Calculated properties

| compound | method | result |
|---|---|---|
| BaCu$_2$Se$_2$(101) (Pnma)/CdSe(10-10) (P6$_3$mc) heterostructure | r2SCAN+rVV10 with HSE06 band edges | hole barrier from BaCu$_2$Se$_2$ into CdSe 1.09 eV; electron barrier from CdSe into BaCu$_2$Se$_2$ 1.32 eV |
| Ca$_2$Ge(011) (Pnma) on a Ta$_3$N$_5$(001) (Cmcm) substrate | r2SCAN+rVV10 | ideal work of separation 2.14 J/m2; d$_{min}$ (film–substrate) 2.30 angstrom; interfacial dipole -0.496 eV |